compound	space group	case	method	result
Ag4HfSc (110)	No. 123	9.9 Å thick film	r2SCAN	computed energy gap 0.0 eV
germanium disulfide (010)	No. 43	20.7 Å thick film	r2SCAN	surface energy γ 0.3 J/m2